germyl chloride (GeH$_{3}$Cl) (Cmc2$_{1}$), under 1.5 GPa by GW (G₀W₀@HSE06) -> calculated energy band gap 7.81 eV
Na3PS3 (R3m) by DFT-PBEsol -> elastic constant C$_{33}$ 63.43 GPa, elastic constant C$_{44}$ 6.25 GPa, isotropic Poisson ratio (VRH) 0.335, longitudinal sound velocity v$_{l}$ (polycrystalline) 3.985 km s⁻¹, polycrystalline transverse sound velocity 1.985 km s⁻¹, θ$_{D}$^el 238.8 K
ordered ZnTe$_{0.5}$Se$_{0.5}$ (Cm) by DFT-r2SCAN -> calculated minimum direct energy gap 1.578 eV [measured: ZnTe0.5Se0.5 (alloy, F-43m): band gap = 2.12 eV]
barium rhodium boride (BaRh$_{3}$B$_{2}$) (P6/mmm), biaxially strained by +2% in the (0001) plane, cell otherwise fixed by PBEsol+SOC -> electronic density of states near the Fermi level (within about 0.2 eV) 0.299 states/eV per atom
Lu$_{4}$SnC$_{2}$Sb (P-6m2), constrained to the Sc$_{4}$SnC$_{2}$Sb lattice by PET-OMAD-S (machine-learned potential) (remark: without LO-TO splitting) -> highest optical phonon frequency at Γ 541 cm⁻¹
Hf2GaN (P63/mmc) by r2SCAN+D3(BJ)-ATM -> atomic volume 15.3 Å³/atom
ruthenium zirconium germanide (Ru$_{4}$ZrGe$_{3}$) (Im-3m) by r2SCAN+D3(BJ) -> calculated energy band gap 0.00 eV
bismuth antimonate (BiSbO$_{4}$) (I4$_{1}$/a) by vdW-DF2 -> heat of formation -1.31 eV/atom
titanium nickel arsenide (TiNi$_{2}$As$_{2}$) (P-3m1) by DFT-HSE06 (remark: without LO-TO splitting) -> highest optical phonon frequency at Γ 294 cm⁻¹
ScHfGa$_{6}$ intermetallic (P4/mmm) by PET-OMat-S (machine-learned potential) -> bulk elastic modulus 83 GPa
magnesium cadmium mercury selenide (MgCd$_{2}$HgSe$_{4}$) (I-42m) by GLLB-SC -> electron effective mass m* 0.12 mₑ
antiperovskite Ca$_{3}$SnO, -3% [111] uniaxial strain by r2SCAN0 -> calculated minimum direct energy gap 1.207 eV, total energy per atom referenced to zero strain 9.408 meV per atom, σ (uniaxial, tension positive) -4.266 GPa